DFT results

formula & symmetry & theory & volume per atom [Å3/atom] \\
\hline
Sr12GdBi10Cu12ScS36 & Pm & DFT-r2SCAN & 22 \\
MgHfZr4N6 & R-3m & DFT-r2SCAN & 12 \\
AlPaBr6Cl2 & P1 & DFT-r2SCAN & 36 \\
Na7Ba4CaMg4SiO4(PO4)7 & P1 & DFT-r2SCAN & 12 \\
Mn4Ir7Ge6 & Im-3m & DFT-r2SCAN & 15 \\
Zn2Ge3Ta2O13 & P-1 & DFT-r2SCAN & 10 \\
pyrochlore La2Ir2O7 & - & DFT-r2SCAN & 13 \\
LaInN2 & Pnma & DFT-HSE06 & 15 \\
Sr6O5Cl2 & R-3m & r²SCAN+rVV10 & 20 \\
Sn3BN3 & P6_3/m & DFT-r2SCAN & 17 \\
Ta3MoS8 & Ama2 & r²SCAN+rVV10 & 19 \\
CsIn2GaTh3Te3 & Cm & r²SCAN+rVV10 & 36 \\
SrCa2N2 & C2/m & DFT-r2SCAN & 19 \\
Sr4Zr4O11 & Pm & DFT-r2SCAN & 15 \\
CrMn11P23N & P1 & DFT-r2SCAN & 14 \\
ordered Ge0.5Si0.5O2 & C2 & DFT-r2SCAN & 13 \\